Calculated properties

Within ωB97M-V//r²SCAN+rVV10, the reaction O-[C5H13O2Si]* + HfCp2Me2 → O-Hf(C5H5)2Me* + [C5H13O2Si]Me (HfCp2Me2 = bis(cyclopentadienyl)dimethylhafnium) at a full inhibitor layer of trimethoxy(propyl)silane (bound by Si(nPr)(OMe)3 + H* → SiC5H13O2* + CH4O; 2.8 per nm²) on amorphous SiO2 with 4.1 OH per nm² (1.45 nm² cell) (remark: not checked against measurements; from a constrained structure, not a true saddle; one patch of a glass that a learned potential made; the slab has a lower form) is found to have a transition-state level, with the zero of energy at the separated reactants of 2.35 eV and a transition-state energy relative to the adsorbed state of 3.05 eV.

W on Zn's site in ZnInGaO4 in R3m (ordered model, charge +4, no free-carrier scattering, 1e20 defects/cm³) was studied in r²SCAN + T-matrix and Boltzmann transport (remark: this method missed its lab check on dopants that give free carriers; the real, disordered material conducts heat much less well), where its mean inverse phonon lifetime at 0.5 THz from the defect mass difference alone equals 0.018 ns⁻¹, its mean inverse phonon lifetime at 1 THz from the defect mass difference alone equals 0.38 ns⁻¹, its mean inverse phonon lifetime at 1.5 THz from the defect mass difference alone equals 3.4 ns⁻¹, its mean inverse phonon lifetime at 2 THz from the defect mass difference alone equals 42 ns⁻¹, its mean inverse phonon lifetime at 3 THz from the defect mass difference alone equals 44 ns⁻¹ and its mean inverse phonon lifetime at 4 THz from the defect mass difference alone equals 44 ns⁻¹.